First-principles data

Mo substituting for Al at the Σ5 (310)[001] symmetric tilt grain boundary in CsCl-type NiAl, substituting on the most open Al site, one solute atom per 0.78 nm² / r²SCAN (remark: not checked against measurements) / segregation energy from a substitutional site in bulk NiAl (negative if bound) -0.45 eV